Computed values

RPBE on rescaled rev-vdW-DF2 geometries run on substitutional N atom in the top layer of Rh(110), nitrogen relaxes away from the ideal site (remark: the same calculation in rev-vdW-DF2 missed its lab check on pure metals; metastable, as the impurity lies lower away from the site) finished: substitution energy (N taken from gaseous NH3 minus 3/2 H2, Rh returned to solid Rh) = 1.58 eV, segregation energy (from the like site 5.2 Å deep, negative if this site is favored) = -1.97 eV
RPBE on rescaled rev-vdW-DF2 geometries run on Zn substituting for one Si atom at a depth of 0.6 Å in Si-terminated C54 TiSi2(111), crystal axes a, b, c in order of increasing length (remark: the same calculation in rev-vdW-DF2 missed its lab check on pure metals; the clean surface is partly reconstructed) finished: substitution energy (Zn taken from solid Zn, Si returned to solid Si) = 0.55 eV, segregation energy (from the like site 4.4 Å deep, negative if this site is favored) = -0.33 eV
RPBE on rescaled rev-vdW-DF2 geometries run on C in place of one Ru atom in the top plane of the stepped Ru(10-15) surface, C relaxes off the site (remark: the same calculation in rev-vdW-DF2 missed its lab check on pure metals) finished: substitution energy (C taken from gaseous CH4 minus 2 H2, Ru returned to solid Ru) = 2.39 eV, segregation energy (from the like site 3.9 Å deep, negative if this site is favored) = -1.99 eV
BEEF-vdW on rescaled rev-vdW-DF2 geometries run on Pd in place of one Mo atom 1.1 Å below the Si-terminated tetragonal MoSi2(112) surface (remark: the same calculation in rev-vdW-DF2 missed its lab check on pure metals; metastable, as a structure with a displaced host atom lies lower) finished: substitution energy (Pd taken from solid Pd, Mo returned to solid Mo) = 0.91 eV, segregation energy (from the like site 5.0 Å deep, negative if this site is favored) = -0.92 eV